Calculated properties

r²SCAN run on wurtzite GaN (#186), In_{Ga}–Li_{Ga} pair, charge -2, Cs symmetry, local vibrational mode: the 3rd highest of 9, mostly of atoms other than the defect's Li (remark: may lie within the host's longitudinal optical band) finished: mode kinetic energy fraction on N at 2.02 Å from the defect's Li = 0.37, mode kinetic energy fraction on N at 2.03 Å from the defect Li atom (higher value of 2 such neighbors) = 0.20, mode kinetic energy fraction on N at 2.03 Å from the defect Li atom (lower value of 2 such neighbors) = 0.07, mode kinetic energy fraction on N at 1.99 Å from the defect's Li = 0.03
r²SCAN run on beta-Ga2O3 (#12), point defect P_{O}, on the O site with 4 Ga neighbours at a mean 2.01 Å, net spin 0 μB at charge +5 and 1 μB at charge +4 (remark: it has rearranged away from the named sites; the same atoms are lower as another defect; one charge is never the lowest (negative U); an unsure charge correction; this method missed its lab check) finished: (5+/4+) defect level above the top of the valence band = 1.88 eV, (5+/4+) defect level below the bottom of the conduction band = 1.14 eV